Calculated properties

compound  case  method  remark  result
second intermediate in the aqueous cleavage of the Ge-Ge bond of Ge(OGeH3)3-GeH3 (a cluster model of germanium under its native oxide) by HF  3 further explicit waters, etchant at 1 mol/L, associative path; at this point: with the bond broken and a new group on the center  B3LYP-D4/C-PCM  -  germanium–germanium separation along the bond to the leaving group 4.482 Å; d(Ge–F) of the new bond 1.768 Å; angle subtended at the central atom by the added group and the leaving group 163 °
third transition state in the aqueous cleavage of the Ge-Ge bond of GeH(OH)2-GeH3 (a cluster model of germanium) by HF2⁻ with NH4⁺  3 further explicit waters, etchant at 1 mol/L, its parts already together, associative path; at this point: H transfer  B3LYP-D4/C-PCM  -  germanium–germanium separation along the bond to the leaving group 7.204 Å; magnitude of the imaginary vibrational frequency 982 1/cm
intermediate in the aqueous cleavage of the Ge-Ge bond of GeH3-GeH3 (a cluster model of germanium) by OH⁻ with N(CH3)4⁺  3 further explicit waters, etchant at 1 mol/L, its parts already together, direct path with no adduct; at this point: with the bond broken and a new group on the center  B3LYP-D4/C-PCM  -  germanium–germanium separation along the bond to the leaving group 4.385 Å; d(Ge–O) of the new bond 1.829 Å; angle subtended at the central atom by the added group and the leaving group 45 °
the second transition state in the aqueous cleavage of the Ge-Ge bond of GeH2(GeH3)-GeH3 (a cluster model of germanium) by HF2⁻  4 further explicit waters, etchant at 1 mol/L, direct path with no adduct; at this point: H transfer  B3LYP-D4/C-PCM  the vibrations don't confirm a saddle  germanium–germanium separation along the bond to the leaving group 3.702 Å; magnitude of the imaginary vibrational frequency 25 1/cm
intermediate in the aqueous cleavage of the Ge-Ge bond of Ge(OH)2-Ge on an edge of a ten-atom cage cut from germanium and capped with H, as on a (100) face (a cluster model of germanium) by water  3 further explicit waters, in pure water, direct path with no adduct; at this point: with the bond broken and a new group on the center  B3LYP-D4/C-PCM  -  germanium–germanium separation along the bond to the leaving group 4.299 Å
the first intermediate in the aqueous oxidation of the Ge-Ge bond of GeH2(OH)-GeH3 (a cluster model of germanium) by H2SO5  3 further explicit waters, etchant at 1 mol/L, its parts already together, multistep oxidation; at this point: adduct  B3LYP-D4/C-PCM  -  germanium–germanium separation along the bond to the leaving group 2.435 Å
transition state 2 in the aqueous-phase scission of the Ge-Ge bond of Ge(OH)2F-GeH3, a cluster model of Ge, by the OH⁻ anion  3 further explicit waters, etchant at 1 mol/L, associative path; at this point: Ge-Ge breaks  B3LYP-D4/C-PCM  -  germanium–germanium separation along the bond to the leaving group 3.451 Å; magnitude of the imaginary vibrational frequency 88 1/cm
the second transition state in the aqueous cleavage of the Ge-Ge bond of GeH2(GeH3)-GeH3 (a cluster model of germanium) by water  4 further explicit waters, in pure water, direct path with no adduct; at this point: H transfer  B3LYP-D4/C-PCM  -  germanium–germanium separation along the bond to the leaving group 6.184 Å; magnitude of the imaginary vibrational frequency 729 1/cm
the first intermediate in the aqueous cleavage of the Ge-Ge bond of GeH(GeH3)(OH)-GeH3 (a cluster model of germanium) by NH2O⁻  3 further explicit waters, etchant at 1 mol/L, associative path; at this point: adduct  B3LYP-D4/C-PCM  -  germanium–germanium separation along the bond to the leaving group 2.445 Å
first transition state in the aqueous cleavage of the Ge-Ge bond of Ge(OGeH3)2(GeH3)-GeH3 (a cluster model of germanium under its native oxide) by HF  3 further explicit waters, etchant at 1 mol/L, associative path; at this point: Ge-F forms and 2 H transfers  B3LYP-D4/C-PCM  -  germanium–germanium separation along the bond to the leaving group 2.448 Å; magnitude of the imaginary vibrational frequency 251 1/cm; incipient Ge–F bond length 2.231 Å; bond angle between the attacking and departing groups 80 °
intermediate in the aqueous oxidation of the Ge-Ge bond of Ge(OGeH3)(GeH3)2-GeH3 (a cluster model of germanium under its native oxide) by HO2⁻  3 further explicit waters, etchant at 1 mol/L, multistep oxidation; at this point: adduct  B3LYP-D4/C-PCM  -  germanium–germanium separation along the bond to the leaving group 2.443 Å